DFT results

Sc<sub>2</sub>RhPd (P4/mmm)
functional: r²SCAN+SOC
electronic density of states near the Fermi level (within about 0.2 eV): 0.503 states/eV per atom
Fermi-surface average of v<sub>F</sub>: 5.651 10⁵ m/s

Ca<sub>8</sub>Mg<sub>2</sub>Rh(001) slab (C2/m), thickness t = 6.7 Å
functional: DFT (r2SCAN)
electronic density of states near the Fermi level (within about 0.2 eV): 0.954 states/eV per atom

Al<sub>2</sub>B<sub>3</sub>As<sub>3</sub>Sb<sub>2</sub> (Imm2)
functional: OFR2
electronic density of states near the Fermi level (within about 0.2 eV): 0.063 states/eV per atom

Au<sub>7</sub>Zn<sub>2</sub>Ga<sub>2</sub>(010) slab (Imm2), thickness t = 12.4 Å
functional: DFT (PBEsol)
remark: doubtful
electronic density of states near the Fermi level (within about 0.2 eV): 0.275 states/eV per atom

B19 VPt(001) slab, thickness t = 9.5 Å
functional: r²SCAN+SOC
electronic density of states near the Fermi level (within about 0.2 eV): 1.175 states/eV per atom

NdAlH<sub>6</sub> (R-3m)
functional: v2-sregTM
electronic density of states near the Fermi level (within about 0.2 eV): 0.684 states/eV per atom
DOS spin polarization near E<sub>F</sub>: 100 %
largest atomic spin magnetic moment: 2.798 μ_B

MgHfZrAg(110) slab (P4mm), thickness t = 11.1 Å
functional: r²SCAN+SOC
electronic density of states near the Fermi level (within about 0.2 eV): 0.854 states/eV per atom

ScPtSn, (10-10) film, approx. thickness 8 Å, Cu instead of the outermost Pt
functional: TM
electronic density of states near the Fermi level (within about 0.2 eV): 0.890 states/eV per atom

BaAg<sub>2</sub>Al(10-10) slab (P6<sub>3</sub>/mmc), thickness t = 4.0 Å
functional: HSE03+SOC
electronic density of states near the Fermi level (within about 0.2 eV): 0.728 states/eV per atom

Y3CTe (Cmcm)
functional: DFT (PBEsol)
electronic density of states near the Fermi level (within about 0.2 eV): 0.815 states/eV per atom
G<sub>VRH</sub>: 53.45 GPa
E<sub>Hill</sub>: 131.2 GPa
Poisson's ratio (Hill): 0.227
v<sub>L</sub> (polycrystal): 5.032 km/s
transverse acoustic velocity v<sub>T</sub> in polycrystalline form: 2.991 km/s

Au<sub>2</sub>Ag<sub>8</sub>Zn, (001) film, roughly 12 angstroms thick, using the ordered phase's crystallographic axes, outermost silver atoms replaced by copper
functional: DFT (r2SCAN)
electronic density of states near the Fermi level (within about 0.2 eV): 0.259 states/eV per atom

Sc2SiS, (11-20) film, about 7 Å thick ({110} on the underlying cubic axes), with Ga for the outermost Sc
functional: DFT (r2SCAN)
electronic density of states near the Fermi level (within about 0.2 eV): 0.296 states/eV per atom

Mg4GaSn5 (P4/mmm), (110) surface, 4.7 Å film
functional: DFT (r2SCAN)
electronic density of states near the Fermi level (within about 0.2 eV): 0.386 states/eV per atom

Pt<sub>6</sub>Cu<sub>5</sub>As(001) slab (Immm), thickness t = 5.9 Å
functional: hybrid DFT (HSE06)
remark: doubtful
electronic density of states near the Fermi level (within about 0.2 eV): 0.346 states/eV per atom

GeSeTe (Pmm2), sheet, 2-layer-thick film
functional: r²SCAN+D3(BJ)
electronic density of states near the Fermi level (within about 0.2 eV): 0.286 states/eV per atom

La<sub>2</sub>PdGa<sub>10</sub>(101) slab (I4/mmm), thickness t = 8.6 Å
functional: DFT (r2SCAN)
electronic density of states near the Fermi level (within about 0.2 eV): 0.378 states/eV per atom

Sc<sub>2</sub>FeCo<sub>3</sub>(10-10) slab (P6<sub>3</sub>/mmc), thickness t = 4.2 Å
functional: PBEsol+SOC
electronic density of states near the Fermi level (within about 0.2 eV): 1.345 states/eV per atom
largest atomic spin magnetic moment: 2.168 μ_B
maximum absolute local orbital moment: 0.103 μ_B

CaPtSi(001) slab (P2<sub>1</sub>3), thickness t = 6.3 Å
functional: r²SCAN+SOC
electronic density of states near the Fermi level (within about 0.2 eV): 0.537 states/eV per atom

Mg<sub>3</sub>Ir<sub>2</sub>Cu (Cmmm)
functional: DFT (PBEsol)
electronic density of states near the Fermi level (within about 0.2 eV): 0.238 states/eV per atom

Sb<sub>4</sub>Se<sub>3</sub>Te<sub>3</sub> (Immm)
functional: DFT (r2SCAN)
electronic density of states near the Fermi level (within about 0.2 eV): 0.485 states/eV per atom

AlB2-type ScB<sub>2</sub>(10-11) slab, thickness t = 12.8 Å
functional: DFT (r2SCAN)
electronic density of states near the Fermi level (within about 0.2 eV): 0.261 states/eV per atom

TaMo (C2/m)
functional: hybrid DFT (HSE06)
electronic density of states near the Fermi level (within about 0.2 eV): 0.538 states/eV per atom

Zr<sub>2</sub>AuAg(100) slab (I4/mmm), thickness t = 10.6 Å
functional: mTASK
electronic density of states near the Fermi level (within about 0.2 eV): 1.000 states/eV per atom

MgY<sub>2</sub>(001) slab (Cmcm), thickness t = 5.4 Å
functional: SG4
electronic density of states near the Fermi level (within about 0.2 eV): 1.406 states/eV per atom

LiNi2Si, (110) film, about 10 Å thick
functional: rMS-RPBEl
electronic density of states near the Fermi level (within about 0.2 eV): 0.543 states/eV per atom

HfV2Ga4 (I4/mmm), (101) surface, 16.0 Å film
functional: vdW-DF3-opt1
electronic density of states near the Fermi level (within about 0.2 eV): 0.607 states/eV per atom

Nb<sub>6</sub>CN<sub>2</sub>(10-10) slab (P-31m), thickness t = 4.6 Å
functional: r²SCAN+SOC
electronic density of states near the Fermi level (within about 0.2 eV): 0.660 states/eV per atom

BaAu<sub>2</sub>SnSb(100) slab (I-4m2), thickness t = 4.7 Å
functional: DFT (r2SCAN)
electronic density of states near the Fermi level (within about 0.2 eV): 0.524 states/eV per atom

Ni<sub>2</sub>CuAl(110) slab (Pmmm), thickness t = 8.2 Å
functional: optPBE-vdW
electronic density of states near the Fermi level (within about 0.2 eV): 0.468 states/eV per atom

Zr2TiCu, (110) film, about 11 Å thick, with Au for the outermost Cu
functional: hybrid DFT (HSE06)
electronic density of states near the Fermi level (within about 0.2 eV): 0.752 states/eV per atom

Co<sub>2</sub>PdNi<sub>2</sub>(10-11) slab (R-3m), thickness t = 6.6 Å
functional: TM
electronic density of states near the Fermi level (within about 0.2 eV): 1.321 states/eV per atom
DOS spin polarization near E<sub>F</sub>: -72.74 %
largest atomic spin magnetic moment: 1.938 μ_B

MgAuIn, (110) film, approx. thickness 9 Å, Hg instead of the outermost Au
functional: PBEsol+D3(BJ)
electronic density of states near the Fermi level (within about 0.2 eV): 0.471 states/eV per atom